Compound  Space group  Case  Method  Remark  Result
gas-phase dissociative electron attachment e⁻ + MgCpH → MgH⁻ + Cp  -  -  r2SCAN-D4//ωB97X-D3(BJ)  not checked against measurements  reaction threshold energy from thermochemistry at 0 K 2.79 eV
a-In–Ga–Zn–O with cation ratio In:Ga:Zn = 1:2:1  -  mean spectrum of 8 random O atoms, non-defective cell, melt-quench realization 3, spectrum broadened by 1 eV, photon energies calibrated using the experimental ZnO peak  r2SCAN with a full core hole  such values missed their lab check; a learned potential made the glass  oxygen K-edge XAS onset (0.25 Mb cross-section threshold) 532.25 eV; O K-edge XAS centroid (528–548 eV) 538.68 eV; O K-edge NEXAFS peak position (1st of 2) 534.3 eV; photon energy of O K-edge absorption peak 2 of 2 538.1 eV
CuAu-ordered GaAlAs$_{2}$  No. 115  tantalum interstitial defect ($\mathrm{Ta_{i}}$), ordered alloy  DD-RSH-CAM  -  nearest-neighbour Ta–Ga distance, charge state +2 2.68 Å; nearest-neighbour Ta–Ga distance, charge state +1 2.60 Å; nearest-neighbour Ta–Ga distance, charge state 0 2.56 Å; nearest-neighbour Ta–Ga distance, charge state -1 2.55 Å
protonolysis reaction TaF$_{5}$(g) + N$_{2}$H$_{4}$(g) → Ta(NH$_{2}$NH)F$_{4}$(g) + HF(g)  -  -  ωB97X-D3(BJ)  -  length of the reacting Ta–F bond in the first reactant 1.85 Å; Mayer bond order of the first reactant's reacting tantalum–fluorine bond 1.07; q$_{Hirshfeld}$(Ta) in the first reactant 1.04 e; r(H-N) for the reacting bond of reactant 2 1.02 Å; MBO of the reacting H–N bond in reactant 2 0.99
CHF$_{3}$ on H-terminated Si(110), all top-layer Si dangling bonds capped by H  -  associative (non-dissociative) adsorption at 0.80 nm⁻²  r2SCAN+rVV10  -  deformation energy of the substrate 0.00 eV; E(adsorbate in adsorbed geometry) − E(relaxed free adsorbate) 0.00 eV; interaction energy of adsorbate and substrate frozen in their adsorbed geometries -0.16 eV; nonlocal correlation contribution to the adsorption energy (dispersion) -0.10 eV; change in zero-point energy upon adsorption 0.01 eV; highest normal-mode wavenumber of the adsorbate in the harmonic approximation 3091 cm⁻¹
a-In–Ga–Zn–O with cation ratio In:Ga:Zn = 3:1:1  -  Ga atom (bonded to 5 O; 3.78 Å from the defect) at an O vacancy holding one H (charge -1; as H on metal; the missing O was bonded to 3 In; nearest metals In at 1.8 Å, In at 2.0 Å, In at 2.5 Å, Zn at 2.6 Å and In at 3.6 Å)  HSE06 on r2SCAN geometries  such values missed their lab check; a learned potential made the glass; metals trap two of the electrons, and in HSE06 such forms are almost never as stable as charge +1  quadrupole interaction constant C_Q of the ⁷¹Ga nucleus 15.5 MHz
a vacancy of Te beside a vacancy of Te across the layer in free-standing monolayer 2H-WTe2  -  -  r2SCAN+rVV10  not checked against measurements  E^f[X^0] with μ_Te fixed at bulk elemental Te 3.95 eV
Al(CH$_{3}$)Cl$_{2}$(ads) on Rh(211)  -  -  detailed balance with unit sticking on r2SCAN+rVV10//rev-vdW-DF2  the same calculation in rev-vdW-DF2 missed its lab check on binding energies; some starts fell apart, so it may be short-lived; the slab's lower magnetic state isn't used  log10 of the rate constant for desorption in s⁻¹ at 200 °C -16.9; log10 of the rate constant for desorption in s⁻¹ at 300 °C -10.9; log10 of the rate constant for desorption in s⁻¹ at 400 °C -6.7